| Crystal | Space group | Method | Remark | Result |
|---|---|---|---|---|
| Bi7Sb5 | Cm | r²SCAN+rVV10 | - | Sb 5p electron count per atom (filled states) 3.3; antimony 5p band centre (filled states only, Fermi level at zero) -2.74 eV |
| Zr3NbRu2 | P4/mmm | DFT (r2SCAN) | - | absolute value of eQV_zz/h at the ruthenium nucleus 15.6 MHz; max. NQR freq. (Ru) 4.68 MHz |
| CaSc2Pd4Ga | R-3m | DFT (r2SCAN) | - | Ca 3d partial density of states at the Fermi level per eV per Ca atom 0.40; Sc 3d partial density of states at the Fermi level per eV per Sc atom 0.87; Pd 4d partial density of states at the Fermi level per eV per Pd atom 0.19; Ga 4s partial density of states at the Fermi level per eV per Ga atom 0.093; Ga 4p partial density of states at the Fermi level per eV per Ga atom 0.70 |
| Sr5Zn4Al | P4/mmm | DFT (r2SCAN) | - | mean atomic volume 29.6 Å3/atom |
| Sc4Pd2AgAu | R-3m | DFT (r2SCAN) | - | perceptual lightness L* 67; CIE 1976 a* coordinate 18; b* coordinate in CIELAB colour space 18; C* (CIELAB color) 26 |
| La4CoRu3Si4 | P-4m2 | DFT (r2SCAN) | - | average interband dielectric loss factor ε″ over the 800–2500 nm band 24 |
| brannerite-type MgV2O6 | C2/m | r²SCAN shifted to the HSE06 gap | - | RI at 589 nm (close to the ab-plane normal) 2.17; refractive index along the b axis at 589 nm 2.28; refractive index at 589 nm in a direction 6° from the a axis 2.44 |
| RbAg2VCl8 | P-1 | r²SCAN+rVV10 | - | hole mass 13° off [011] 0.99 m_0; hole mass 5° off [01−1] 5.1 m_0; hole eff. mass (5° from a) 11 m_0 |
| MgCdS2 | P1 | DFT (r2SCAN) | - | band gap pressure coefficient 54.4 meV/GPa; calculated volumetric deformation potential of the energy gap -3.11 eV; calculated slope of the minimum direct gap vs. ln(V/V0) -3.11 eV; bulk modulus −V(∂P/∂V) 57.1 GPa |
| LaNiCuIn5 | Imm2 | DFT (r2SCAN) | - | shear modulus G 34.6 GPa; tensile modulus 90.0 GPa; Poisson's ratio σ 0.30; ρ_calc 7.94 g cm⁻³; bulk modulus −V(∂P/∂V) 74.5 GPa; AU 0.19 |
| SrCu2Sn | R-3m | DFT (r2SCAN) | - | unscreened Drude plasma energy 4.62 eV; minimum unscreened ħω_p over polarizations 2.93 eV; lowest plasmon frequency 11.36 eV; localised surface plasmon Q factor (−ε1/ε2) for 633 nm light 0.65; opaque-surface solar absorptance α_sol 43 %; visible light transmittance of a 10 nm film 40 % |
| C3H13Cl2N3OPt | P-1 | r²SCAN+rVV10 | - | Vzz at the O nucleus -13.4 ×10²¹ V/m²; EFG asymmetry parameter η at the O site 0.42; absolute value of eQV_zz/h at the oxygen nucleus 8.31 MHz; max. NQR freq. (O) 2.41 MHz |
| TiCoRuZn | P4mm | DFT (r2SCAN) | - | unscreened Drude plasma energy 2.98 eV; minimum unscreened ħω_p over polarizations 1.56 eV; lowest plasmon frequency 13.62 eV; opaque-surface solar absorptance α_sol 44 %; visible light transmittance of a 10 nm film 18 %; hyperbolic window width 0.00 eV |
| TiCoIn | P-62m | DFT (r2SCAN) | - | spectral reflectance R(λ) at 450 nm 58 %; spectral reflectance R(λ) at 550 nm 58 %; spectral reflectance R(λ) at 633 nm 58 %; spectral reflectance R(λ) at 650 nm 58 % |
| Mg6RhSb2 | P-62m | DFT (r2SCAN) | - | Vzz at the Rh nucleus 1.93 ×10²¹ V/m²; EFG asymmetry parameter η at the Rh site 0.00; Vzz at the Sb nucleus -4.01 ×10²¹ V/m²; EFG asymmetry parameter η at the Sb site 0.00; absolute value of eQV_zz/h at the antimony nucleus 52.7 MHz; max. NQR freq. (Sb) 15.8 MHz |
| KMnTc2O8 | P-3m1 | DFT (r2SCAN) | - | mean atomic volume 16.8 Å3/atom |
| Rh2PdSi | P4/mmm | DFT (r2SCAN) | - | hyperbolic window width 0.00 eV; average interband dielectric loss factor ε″ over the 800–2500 nm band 36 |
| SrCo3Si7 | R-3c | DFT (r2SCAN) | - | mean atomic volume 13.7 Å3/atom |
| La(SeO3)F | P-1 | r²SCAN shifted to the HSE06 gap | - | refractive index at 589 nm in a direction 20° from the a axis 1.60; RI at 589 nm (9° from the c axis) 1.73; n (λ = 589 nm, E at 11° to b) 1.78 |
| MgHgTe2 | Pmn21 | r²SCAN+rVV10 | - | Pugh's ratio B/G 3.10; longitudinal sound velocity vL 3.15 km/s; transverse elastic wave velocity vt 1.49 km/s; average sound velocity 1.68 km/s; T_Debye 154 K; minimum lattice thermal conductivity κ_min 0.32 W/(m·K) |
| FePd8Cu2 | C2/m | DFT (r2SCAN) | - | total magnetic moment per atom 0.51 μB/atom |
| C5H9N2O8Sm | C2221 | hybrid DFT (HSE06) | 4f levels left out | calculated minimum vertical gap between the valence and conduction bands 6.44 eV |
| InGa3Bi | C2/m | DFT (r2SCAN) | - | gallium 4p band centre (filled states only, Fermi level at zero) -3.88 eV; Bi 6s electron count per atom (filled states) 1.8; bismuth 6s band centre (filled states only, Fermi level at zero) -10.73 eV; Bi 6p electron count per atom (filled states) 3.0; bismuth 6p band centre (filled states only, Fermi level at zero) -2.69 eV |
| MgCo2Ga2 | P4/m | DFT (r2SCAN) | - | minimum Co–Ga interatomic distance 2.42 Å; minimum Mg–Ga interatomic distance 2.66 Å |
| Ba2LaPaAs4 | P2/m | r²SCAN+rVV10 | - | energy above hull (E_hull) 4 meV/atom; cohesive energy of the solid 4.96 eV atom⁻¹; ρ_calc 6.29 g cm⁻³; energy of formation including the spin-orbit interaction -1.498 eV atom⁻¹ |
| hollandite KIr4O8 | I4/m | DFT (r2SCAN) | - | Vzz at the K nucleus 1.96 ×10²¹ V/m²; EFG asymmetry parameter η at the K site 0.00; absolute value of eQV_zz/h at the potassium nucleus 2.85 MHz; max. NQR freq. (K) 1.43 MHz |
| Zr2Ga2Al | Fdd2 | DFT (r2SCAN) | - | average Bader volume per Zr atom 16.3 Å^3; average Bader volume per Ga atom 21.7 Å^3; average Bader volume per Al atom 14.3 Å^3 |
| Sr2Ni3ZnGe4 | P-4m2 | DFT (r2SCAN) | - | absorption cross section per unit volume of a small sphere in water from 400 to 700 nm 26 μm²/μm³; absorption cross section per unit volume of a small sphere in water from 700 to 1350 nm 6.3 μm²/μm³ |
| YbHg2 | P6/mmm | DFT (r2SCAN) | metallic, and in good metals electrons carry most of the heat | Pugh's ratio B/G 2.27; longitudinal sound velocity vL 2.55 km/s; transverse elastic wave velocity vt 1.35 km/s; average sound velocity 1.50 km/s; T_Debye 155 K; minimum lattice thermal conductivity κ_min 0.35 W/(m·K) |
| La2RuSe | P4mm | r²SCAN+rVV10 | - | Vzz at the Ru nucleus 5.21 ×10²¹ V/m²; EFG asymmetry parameter η at the Ru site 0.00; absolute value of eQV_zz/h at the ruthenium nucleus 57.9 MHz; max. NQR freq. (Ru) 17.4 MHz; Vzz at the Se nucleus -4.79 ×10²¹ V/m²; EFG asymmetry parameter η at the Se site 0.00 |
| Y6MgRu5 | Immm | DFT (r2SCAN) | - | perceptual lightness L* 74; CIE 1976 a* coordinate 4; b* coordinate in CIELAB colour space 8; C* (CIELAB color) 9 |
| CaGaN | P4/nmm | DFT (r2SCAN) | - | Ca 3d partial density of states at the Fermi level per eV per Ca atom 0.049; Ga 4s partial density of states at the Fermi level per eV per Ga atom 0.047; Ga 4p partial density of states at the Fermi level per eV per Ga atom 0.16; N 2p partial density of states at the Fermi level per eV per N atom 0.14 |